Li2CaMgCl6 (lithium calcium magnesium chloride) in No. 146, point defect Zn_{Ca}, substitution level 1/4
functional: PBEsol
substitution energy: 4.2 eV

intermetallic Mo3WPt4 in No. 42
functional: BLYP
remark: doubtful: it includes the strain energy of another functional's geometry
energy of mixing from MoPt and WPt in the Pmma structure: -1.595 meV/atom

YCu2As2 (yttrium copper arsenide) in No. 164
functional: PET-OMat-S (machine-learned potential)
volume: 19 Å³ per atom

AlGa2BP4 in No. 156, point defect Se_{P} (next to 1 Al and 3 Ga), substitution level 1/16
functional: r²SCAN
lattice constant a: 3.716 Å
lattice constant c: 12.33 Å
mean distance from the doped site to its 4 nearest neighbours: 2.483 Å
change in volume per atom: 1.264 %

Hg4SSe3 in No. 31
functional: SG4
calculated gap between filled and empty levels: 0.000 eV

Cu3Au-type Pt3Cr, (311) slab, 7.0 Å slab
functional: HISS
calculated band gap: 0.0 eV

intermetallic VCrPt6 in No. 123
functional: r²SCAN
density of states within about 0.4 eV of the Fermi level: 0.939 states/eV per atom
spin polarisation near the Fermi level: 49.41 %
largest spin moment on one atom: 3.374 μB
orbital moment of the most magnetic element: 0.088 μB
energy of mixing from VPt3 and CrPt3 in the Pm-3m structure: -18.05 meV/atom

LiFeO3 in P1, neutral O vacancy (site 6 of 6), 30-atom cell
functional: r²SCAN
remark: not the ground state
calculated widest gap near the Fermi level: 0.359 eV
calculated gap between filled and empty levels: 0.226 eV

intermetallic NiCu2Al in No. 119
functional: PBEsol
remark: without LO-TO splitting
top optical phonon: 315 cm⁻¹

Rb2CdZn2S4 (rubidium cadmium zinc sulfide) in No. 12
functional: r²SCAN
volume: 24 Å³ per atom

SrCaAuAl in Amm2, neutral Al-on-Sr antisite, 24-atom cell
functional: r²SCAN
density of states within about 0.4 eV of the Fermi level: 0.616 states/eV per atom

Rh2AlGaGe in Cm
functional: vdW-DF-cx
remark: doubtful: it includes the strain energy of another functional's geometry
energy of mixing from Rh2Ga2Ge and Rh2Al2Ge in the P-3m1 structure: -2.286 meV/atom